compound & system & theory & remark & energy required for removal at the least strongly held site found, any ligands being taken from the surface [eV] \\
\hline
Si(111):Cl (one Cl atop each top-layer Si atom) at an added Cl coverage of 10.4 per nm² & removal of one surface atom as SiCl4(g), 1.15 nm² cell & RPBE//r2SCAN+rVV10 & not checked against measurements; a rebuilt layer, which a real surface needn't reach; an upper bound & 2.22 \\